Computed values

an isolated pair of neutral Mn and Xe atoms, lowest electronic state found
functional: scalar-relativistic r²SCAN
highest occupied molecular orbital energy at a separation of 2.2 Å: -3.61 eV
highest occupied molecular orbital energy at a separation of 2.4 Å: -3.50 eV
highest occupied molecular orbital energy at a separation of 2.6 Å: -3.57 eV
highest occupied molecular orbital energy at a separation of 2.8 Å: -3.72 eV
highest occupied molecular orbital energy at a separation of 3 Å: -3.89 eV
highest occupied molecular orbital energy at a separation of 3.25 Å: -4.09 eV

second transition state in the aqueous cleavage of the Si-H bond of Si(OSiH3)3-H (a cluster model of silicon's native oxide) by water (helped by HF), 3 further explicit waters, etchant at 1 mol/L, associative path; at this point: Si-H breaks and 2 H transfers
functional: B3LYP-D4/C-PCM
silicon–hydrogen separation along the bond to the leaving group: 1.702 angstrom
magnitude of the unstable-mode frequency: 497 1/cm